Calculated properties

| compound | space group | case | theory | result |
|---|---|---|---|---|
| Pb2Co2RuMn | P-3m1 | uniaxial [1-100] strain of -0.75% | DFT-PBE | calculated bandgap 0.00 eV |
| MoNaO3 | R-3c | +0.5% equibiaxial strain in (0001) | DFT-PBEsol | cell parameter a 5.468 Å; c-axis lattice parameter 13.31 Å; crystal density 4.825 g cm⁻³; mean distance to the closest neighbouring atom 2.070 Å; distance from molybdenum to the closest atom in its first coordination shell 1.933 Å; longest Mo–neighbour distance in the first coordination sphere 1.933 Å |